DFT results

BaAg2SnSeS2Te [P1] / r2SCAN (remark: doubtful: it includes the strain energy of another functional's geometry) / ΔE_mix vs. P1 BaAg2SnSe3Te and P1 BaAg2SnS3Te: 3.796 meV/atom